formula; space group; functional; remark; calculated band gap with spin-orbit coupling [eV]; measured
Sn3La7; C2/m, #12; r²SCAN; -; 0.00; -
W4TiSi10; I4/mmm, #139; r²SCAN; -; 0.00; -
ReTb2B6; Pbam, #55; r²SCAN; 4f levels left out; 0.00; -
Y4LaSb5; Immm, #71; HSE; -; 0.00; -
rock-salt SnS; -; HSE; -; 0.14; SnS (orthorhombic, Pnma): band gap = 1.08 eV (single crystal, 300 K, indirect, optical absorption)
Ta3BaSe6; P6_3/mcm, #193; HSE; -; 0.00; -
Ru2WV5; I4/mmm, #139; r²SCAN; -; 0.00; -
Sn3Y4; I-43d, #220; HSE; -; 0.00; -
RbKAu2Te2; P-3m1; HSE; -; 0.00; -
PtPdRhSb; P4/nmm, #129; HSE; -; 0.00; -
Sn3Ca2Sr5N2; Cmmm, #65; r²SCAN; -; 0.00; -
ZnCd5Br12; C2/m, #12; HSE; -; 3.94; -
Bi2Ni2Nd; P4/nmm, #129; r²SCAN; 4f levels left out; 0.00; -
AuInAs2; P2/m; HSE; -; 0.00; -
La2Y3Au2; C2/m; r²SCAN; -; 0.00; -
PtRhSb6; C2/m, #12; r²SCAN+rVV10; -; 0.00; -
Sc7Bi; Fm-3m; r²SCAN; -; 0.00; -
Bi2AmO4At; P4/mmm; r²SCAN; -; 0.00; -
PdGe2Te4; R-3m, #166; HSE; -; 0.00; -
Sc4SiTe; C2/c, #15; r²SCAN; -; 0.00; -
Co3Cu3Te8; R-3m, #166; HSE; -; 0.00; -
Os2GdNdP2O2; P4mm, #99; r²SCAN; 4f levels left out; 0.00; -
Np2K2S5; Cmce, #64; r²SCAN; -; 0.00; -
Pt4Fe3W2; C2/m, #12; r²SCAN; -; 0.00; -
Pt3NiLa3; Imm2, #44; r²SCAN; -; 0.00; -
PbAgLa; P6_3mc, #186; HSE; -; 0.00; -
IrFeMn2; I-4m2, #119; r²SCAN; -; 0.00; -
Gd4TiO4Te4; C2/m; r²SCAN; -; 0.00; -
Bi2PtPd2; R-3m, #166; HSE; -; 0.00; -
Bi2Mg; Cmcm, #63; r²SCAN+rVV10; -; 0.00; -
ordered BaSb0.5As0.5; Cmcm, #63; HSE; -; 0.00; -
SnTi3; Pm-3n, #223; r²SCAN; -; 0.00; -